Calculations on HfY7Si8O28 in P1 with r²SCAN yield a modulus of elasticity in shear of 65 GPa and a Young's modulus E of 170 GPa.
Calculations on scandium copper silicide (Sc2CuSi3) in Fmmm with r²SCAN yield a modulus of elasticity in shear of 74 GPa and a Young's modulus E of 182 GPa.
With r²SCAN, we obtain for Ti3VC4 in R-3m a modulus of elasticity in shear of 208 GPa and a Young's modulus E of 499 GPa.
With r²SCAN, we obtain for Sr4AuZn3 in Pmm2 a modulus of elasticity in shear of 11 GPa and a Young's modulus E of 28 GPa.